Compound; Symmetry; Case; Method; Remark; Result
tetragonal Pb2HfRuO6 (100); I4/m; thickness t = 8.5 Å; DFT-PBEsol; -; E_vac − EF 4.69 eV
rhombohedral ScHf2Zr4 (0001); R-3m; thickness t = 17.9 Å; DFT-HSE06; -; DOS near EF (about ±0.2 eV) 0.803 states/eV per atom
tetragonal HfFePdAl; I-4m2; neutral Al-on-Pd antisite, 32-atom supercell; DFT-PBEsol; -; "DOS near EF (about ±0.4 eV) 0.541 states/eV per atom; spin polarization ratio near the Fermi energy -0.58 %; M_tot per cell 0.178 Bohr magnetons; highest spin magnetic moment among all atomic sites 1.268 Bohr magnetons"
trigonal Zr6AuSn2; P31m; neutral interstitial Sn, 27-atom supercell; HSE12s; -; DOS near EF (about ±0.4 eV) 0.571 states/eV per atom
rhombohedral ordered Cd0.8Zn0.2S (11-20); R3m; thickness t = 6.1 Å; DFT-r2SCAN; -; γ_surf 0.48 J/m2
CrP2; -; (100) film, about 7 Å thick, with W for the outermost Cr; BEEF-vdW; -; E_vac − EF 4.81 eV
Mg2HfO4; Fd-3m; N substituting for O, 3.12% N; DFT-HSE06; -; "M_tot per cell 1 Bohr magnetons; highest spin magnetic moment among all atomic sites 0.634 Bohr magnetons"
HfSnPtSe6; -; sheet; HSEsol; -; "calculated widest gap in the density of states around EF 1.570 eV; calculated occupied-unoccupied gap 1.570 eV"
triclinic Sc2Cu2Hf2AsS7; P1; closely spaced impurity pair; DFT-r2SCAN; doubtful; pair interaction energy (negative = attractive) -0.922 eV
tetragonal RuIr3; P4/mmm; Ir-site Pd (next to 8 Ir and 4 Ru), site fraction 1/24; HSEsol; -; DOS near EF (about ±0.4 eV) 0.735 states/eV per atom
stannite Cu2HgGeS4; -; Cu-site Zn, site fraction 1/8; DFT-HSE06; doubtful: it includes the strain energy of another functional's geometry; energy of substitution 0.39 eV
monoclinic Cs4PdPtTe4; C2/m; -; PET-OMAD-S (machine-learned potential); -; bulk modulus B0 22 GPa
NiAs-type PtSn; P63/mmc; -; MS-B86bl; -; DOS near EF (about ±0.4 eV) 0.349 states/eV per atom
rhombohedral Sr2PtNiO6 (11-20); R-3; thickness t = 8.3 Å; PBEsol+DMFT; -; "maximum long-time d-shell magnetic moment in the paramagnetic phase 0.793 Bohr magnetons; largest instantaneous d-shell magnetic moment 1.380 Bohr magnetons"
HfPd3; R-3m; (0001) surface, 4.6 Å film; DFT-PBEsol; -; γ_surf 1.87 J/m2
Nb8Mo; I4/mmm; (100) surface, 9.8 Å film; DFT-HSE06; -; calculated band-gap energy 0.00 eV
tetragonal Ca2Co4Ge3P; P4mm; Co-site Ni (next to 2 Ge and 2 P), 25% Ni-doped; PBEsol+DMFT; -; "maximum long-time d-shell magnetic moment in the paramagnetic phase 0.375 Bohr magnetons; largest instantaneous d-shell magnetic moment 1.401 Bohr magnetons"
scheelite LuNbO4 (001); -; thickness t = 10.7 Å; HISS; -; calculated band-gap energy 6.11 eV
tetragonal Sr2Cu3Se2O2; I4/mmm; neutral interstitial Cu, 36-atom simulation cell, with respect to the elemental phases; PET-OMat-S (machine-learned potential); -; formation energy 1.37 eV
orthorhombic Y3Cu3Al2In; Amm2; -; PET-OMat-S (machine-learned potential); -; "polycrystalline shear wave velocity 2.725 km/s; Debye characteristic temperature from elastic data 333.5 K"
chalcopyrite-type ZnSiP2; -; Si-site Mg, site fraction 1/10; DFT-r2SCAN; -; energy of substitution 1.75 eV
hexagonal SrPtZn (11-20); P-6m2; thickness t = 6.5 Å; DFT-HSE06; -; calculated band-gap energy 0.00 eV
hexagonal Mn4ZnN3; P63/mmc; Zn-site Al, 25% Al-doped; rev-vdW-DF2; -; "DOS near EF (about ±0.4 eV) 0.641 states/eV per atom; spin polarization ratio near the Fermi energy -26.80 %; M_tot per cell 31.93 Bohr magnetons; highest spin magnetic moment among all atomic sites 2.324 Bohr magnetons"
Ag2CuAl9; P-3; -; DFT-HSE06; -; DOS near EF (about ±0.4 eV) 0.303 states/eV per atom
CoPd2; I4/mmm; (001) surface, 16.6 Å film; DFT-r2SCAN; -; E_vac − EF 4.71 eV
monoclinic ZrTi3Ge3Si5; P2; -; DFT (LDA); -; DOS near EF (about ±0.4 eV) 0.382 states/eV per atom
trigonal AuInBi (11-20); P3m1; thickness t = 7.0 Å; WC; -; E_vac − EF 4.18 eV
orthorhombic Cu2GeS3; Imm2; S-site Cl (next to 3 Cu and 1 Ge), site fraction 1/15; DFT-HSE06; -; energy of substitution 0.52 eV
HfZrTa4Mo2C6; Pm; -; DFT-PBEsol; -; "DOS near EF (about ±0.4 eV) 0.324 states/eV per atom; energy of mixing ΔE_mix (reference states: HfTa2MoC3 and ZrTa2MoC3, both in space group R3m) 0.457 meV atom⁻¹"
tetragonal Be2SnGeP4; I-4; -; HSE12s; -; electron band mass 0.36 m₀
tetragonal Li2VGeO5; P4/nmm; Ge-site Pb, site fraction 1/4; HSEsol; doubtful; calculated widest gap in the density of states around EF 2.192 eV
TaSn2; I4/mcm; neutral Ta-on-Sn antisite, 24-atom cell, Sn-rich; DFT-r2SCAN; -; formation energy 0.90 eV